ordered Zn0.5Cd0.5Se (R3m, no. 160) / SevenNet-0 (machine-learned potential) / average volume per atom 26.7 A^3/atom
Si2GeC (P63mc), +3% biaxial strain in the (0001) plane / DFT (PBE) / average volume per atom 16.4 A^3/atom